compound; system; theory; remark; ⁷¹Ga QCC (C_Q) [MHz]
a-InGaZnO₄ (cooling rate 270 K/ps); Ga atom (bonded to 4 O at 1.85 to 1.91 Å), sample 5, generated by quenching, no defect introduced; HSE06 on r2SCAN geometries; "such values missed their lab check; a learned potential made the glass"; 14.0